Computed values

| Compound | Space group | Case | Method | Remark | Result |
|---|---|---|---|---|---|
| baddeleyite-type hafnia | - | Feᵢ defect, each chemical potential set to the energy per atom of the pure element | rev-vdW-DF2 with HSE06 band edges | a lower state may be missing; not checked against measurements | formation energy with Fermi level in mid gap 2.50 eV; most stable charge with Fermi level in mid gap 2 e |
| D022 NbPd₃ | I4/mmm | - | PBEsol + Boltzmann transport | the same calculation in r2SCAN missed its lab check | phonon-limited resistivity at 673 K (along a) 25.1 μΩ cm; phonon-limited resistivity at 673 K (along c) 42.4 μΩ cm; phonon-limited resistivity at 673 K (averaged over directions) 29.0 μΩ cm |
| the reaction cyclo[C(CH3)CH2CH2CH2CH]* → cyclo[C(CH3)CH2CH2CHCH]* + H* on Al/Sc-terminated Al3Sc(111) | - | - | rev-vdW-DF2 | - | C-H distance in the transition state (breaking bond) 1.55 Å; magnitude of the transition state's imaginary frequency (rigid slab) 752 cm-1; net Bader charge on the adsorbate in the transition state -1.06 e; zero-point correction to the forward barrier -0.18 eV |
| a-InGaZnO (In:Ga:Zn = 1:3:2) | - | O atom (neighbours Ga at 1.83 Å (which has 4 O), Ga at 1.83 Å (5 O), Zn at 1.89 Å (4 O)), pristine, quenched model 4, 1 eV broadening, energies calibrated against the measured ZnO peak | r2SCAN with half a core hole | not checked against measurements; a learned potential made the glass | peak cross-section of the O K-edge absorption (1st of 2 peaks) 1.38 Mb; peak cross-section of the O K-edge absorption (2nd of 2 peaks) 0.89 Mb |
| gaseous SiH(NH2) | - | name: amidohydridosilicon | ωB97M-V without VV10//ωB97X-D3(BJ) | not checked against measurements | mean static electronic polarizability 6.49 Å³ |
| nucleophilic cleavage of the Ge–H bond in GeH(GeH₃)₂–H (a cluster model for Ge) by the F⁻ anion in aqueous media | - | microsolvated by 2 additional H2O, c(etchant) = 1 mol/L, direct path without an adduct | B3LYP-D4/C-PCM | this method missed its lab check; ωB97M-V's barriers for Ge and SiGe are far above those from measured etch rates | Gibbs energy rise at 25 °C (between the two points that set ωB97M-V's barrier) 165.6 kJ/mol |
| Si(111), with one H on each top Si atom | - | etch step (*Si)3Si• + CH2F2(g) → (*Si)3SiF + CH2F(g) (the dangling bond taking F from CH2F2), 1.15 nm² cell | r2SCAN+rVV10 | - | length of the new Si-F bond in the product 1.62 Å |
| InGaZnO₄ with an amorphous structure | - | Ga atom (bonded to 4 O; 2.42 Å from the defect) at interstitial H (charge -1; as a hydroxyl; nearest metals Ga at 2.4 Å, In at 2.6 Å, Ga at 2.7 Å, Zn at 2.8 Å and In at 3.3 Å) | r2SCAN | such values missed their lab check; a learned potential made the glass; it may ionize in a larger cell; metals trap two of the electrons, and in HSE06 such forms are almost never as stable as charge +1 | quadrupole coupling C_Q of ⁷¹Ga -19.7 MHz; field-gradient asymmetry η 0.45 |
| solid Si4O4Cl8 (SMILES Cl[Si]1(Cl)O[Si](Cl)(Cl)O[Si](Cl)(Cl)O[Si](Cl)(Cl)O1) | - | molecular solid crystallizing in P1̄, primitive cell containing 1 formula unit | r2SCAN-D4//rev-vdW-DF2 | the same calculation in rev-vdW-DF2 missed its lab check on differences between like compounds; melting and decomposition are ignored; a very soft mode may overstate the entropy and pressure | log10 of the vapor pressure in Pa (25 °C) 0.4; log10 of the vapor pressure in Pa (75 °C) 3.0; log10 of the vapor pressure in Pa (125 °C) 4.8; sublimation temperature at a vapor pressure of 1 Torr 330 K |
| Ru(CH₃CH(CH₂)CH₃)Cl₃* → Ru(CH₃C(CH₂)CH₃)Cl₃* + H* on the Al-terminated RuAl(100) surface | - | - | r2SCAN+rVV10//rev-vdW-DF2 | the same calculation in rev-vdW-DF2 missed its lab check; the barrier may be too low, as DFT didn't follow the whole path | activation barrier from the adsorbed reactant 0.43 eV |
| amorphous In-Ga mixed oxide with a molar In-to-Ga ratio of 1:1 | - | Ga atom (neighbours O at 1.80, 1.83 and 1.86 Å; H at 1.70 Å; nearest metal Ga at 3.18 Å; 1.7 Å from the defect) at an O vacancy holding two H (charge +2; as one H on metal and a hydroxyl; the missing O was bonded to 1 In and 2 Ga; nearest metals Ga at 1.8 Å, Ga at 1.9 Å, In at 2.4 Å, Ga at 3.4 Å and In at 3.8 Å) | r2SCAN | not checked against measurements; a learned potential made the glass; without the cell's charged background, about 0.2 eV higher per unit of positive charge; with the core hole its sign may differ | initial-state Ga 1s binding-energy shift (relative to its element's mean in the defect-free film) 0.95 eV; initial-state Ga 1s binding-energy shift (relative to the same atom without the defect) 0.93 eV |
| isolated Ru adatom on 1 ML pseudomorphic Ir/Ru(0001) | - | - | PBEsol | not checked against measurements; functionals disagree on its spin; the added element's arrangement is assumed | hopping diffusion barrier in the easiest direction 0.373 eV |